Computed values

At the HSE06 level, an N dangling bond (backed by two Si) near the interface of Si3N4 on GaN(1-100) (3.4 Å into the amorphous Si3N4 from interface 2, total charge 0, reaction: N• + H2 → N-H + H) (remark: one path at one site in one model; the released atom ends up bonded, not free; not checked against measurements) shows a ΔE_IS vs. DB⁰ + H2(g) of 0.53 eV.